DFT results

a bilayer of α-In2Se3 (fourfold side up) on α-In2Se3 (fourfold side down) in AbBcA AcBbA stacking (out-of-plane pressure of 2 GPa, stacking labeled bottom to top, anions in uppercase) was studied in rev-vdW-DF2 (remark: not checked against measurements; a layer's own planes slip at some shifts, so it may keep its form only by symmetry; sensitive to the choice of valence shells), where its energy (enthalpy) relative to AbBcA BaCcB stacking equals 257.65 meV per unit cell and its vertical separation between the closest atomic planes of neighboring layers equals 3.469 Å.